Computed values

1. Zr4C3P (11-20) surface (R-3m), slab thickness = 5.1 Å: vdW-DF-cx calculated energy band gap 0.00 eV
2. ScTaRuFe (F-43m), (110) surface, 4.4 Å film: r2SCAN meta-GGA electronic DOS in a window of about ±0.2 eV centered on the Fermi energy 1.130 states/eV per atom
3. Sc3RhGaAl2Ge2 (Amm2): HSE06 hybrid DFT calculated energy band gap 0.00 eV
4. wurtzite-stannite Cu2ZnGeS4 (Pmn21), V substituting for Cu, 1 in 8: PBEsol+DMFT largest long-lived d-shell local moment in the paramagnetic state 3.633 Bohr magnetons, instantaneous d-shell moment (maximum over sites) 3.734 Bohr magnetons
5. K2Na2Ag2SbBi (Pm): DFT (PBEsol) polycrystalline longitudinal sound velocity 2.698 km s⁻¹, transverse wave speed cT in a polycrystalline solid 1.411 km s⁻¹, ΘD (elastic) 150.8 K
6. CuTa2O6 (P-1): r2SCAN+SOC (remark: not the ground state) total magnetic moment per atom 0.11 μB/atom
7. CaHfN2 (11-20) surface (R-3m), slab thickness = 11.4 Å: SCAN+rVV10 E_vac − E_CBM 2.30 eV
8. Al8N4AsP3 (Cm): DFT (PBEsol) formation energy from the elements -0.75 eV atom⁻¹
9. CaIrGaSn (Cmc2_1): PET-OMAD-S (machine-learned potential) arithmetic mean of the Voigt and Reuss shear moduli 35.20 GPa, E_VRH 91.30 GPa, ν (Hill average) 0.297, polycrystalline longitudinal sound velocity 3.744 km s⁻¹, transverse wave speed cT in a polycrystalline solid 2.013 km s⁻¹, ΘD (elastic) 246.1 K
10. LaPtI, point defect Te_I in a sheet, on 1 of 8 sublattice sites: DFT (PBEsol) (remark: doubtful) work function Φ 4.69 eV
11. Mn2CoIn (F-43m), point defect Zn_Co, on 1 of 8 sublattice sites: r2SCAN meta-GGA (remark: doubtful) electronic DOS in a window of about ±0.4 eV centered on the Fermi energy 0.442 states/eV per atom, spin polarisation in the vicinity of the Fermi level 16.05 %, total spin moment per cell 12.63 Bohr magnetons, largest local magnetic moment (spin contribution) 3.898 Bohr magnetons
12. HfRu2Si2 (100) surface (I4/mmm), slab thickness = 4.0 Å: WC electronic DOS in a window of about ±0.2 eV centered on the Fermi energy 0.981 states/eV per atom
13. MoPt4 (I4/mmm), point defect Ag_Pt (next to 12 Pt), 5% Ag-doped: optPBE-vdW electronic DOS in a window of about ±0.4 eV centered on the Fermi energy 0.943 states/eV per atom
14. Cu3Al2GaTe6 (P31m): r2SCAN meta-GGA electronic DOS in a window of about ±0.4 eV centered on the Fermi energy 0.194 states/eV per atom, arithmetic mean of the Voigt and Reuss shear moduli 21.68 GPa, E_VRH 57.03 GPa, mixing energy relative to CuGaTe2 and CuAlTe2 in the P3m1 structure -0.714 meV atom⁻¹, ν (Hill average) 0.315, polycrystalline longitudinal sound velocity 3.854 km s⁻¹
15. LaPt6Ge3Si (P-6m2), point defect V_Ge^0, periodic cell with 33 atoms: DFT (PBEsol) electronic DOS in a window of about ±0.4 eV centered on the Fermi energy 0.421 states/eV per atom
16. Hf3ZrTa2W2Si4 (Pm): BLYP (remark: doubtful: it includes the strain energy of another functional's geometry) formation energy from the elements -0.52 eV atom⁻¹
17. InPd2SnBi (C2/m): PET-OMat-S (machine-learned potential) formation energy from the elements -0.35 eV atom⁻¹
18. Ga3AlIn2Sb3As3 (P1): TASK (remark: doubtful) CBM effective mass 0.06 m_e
19. Cd2Ta2O7 (C2/m): SOGGA11-X median of the energy distribution of optical transitions 11.70 eV
20. YSc4 (110) surface (I4/mmm), slab thickness = 7.0 Å: HSE06 hybrid DFT calculated energy band gap 0.00 eV
21. RbTlZn2Sb2 (P-3m1), neutral Zn vacancy, 24-atom cell: WC (remark: doubtful: the moment doesn't fit the electron count, so bands are partly filled on this k-mesh) total spin moment per cell 1.034 Bohr magnetons, largest local magnetic moment (spin contribution) 0.205 Bohr magnetons
22. RbMgSb (100) surface (P4/nmm), slab thickness = 7.3 Å: TM valence band maximum below the vacuum level 3.49 eV
23. Zr3Au3Cu2 (P-62m): DFT (PBEsol) electronic DOS in a window of about ±0.2 eV centered on the Fermi energy 1.005 states/eV per atom, arithmetic mean of the Voigt and Reuss shear moduli 48.53 GPa, E_VRH 131.3 GPa, elastic constant C11 226.4 GPa, elastic constant C12 99.00 GPa, elastic constant C13 132.7 GPa
24. La2PdCuO6, (11-20) film, about 8 Å thick: TM total magnetic moment per atom 0.03 μB/atom